compound  symmetry  functional  remark  energy of mixing from Cs2ZrCl6 and Cs2ZrBr6 in the P-3m1 structure [meV/atom]
Cs2ZrBrCl5  No. 8  HSE06 hybrid DFT  doubtful: it includes the strain energy of another functional's geometry  1.944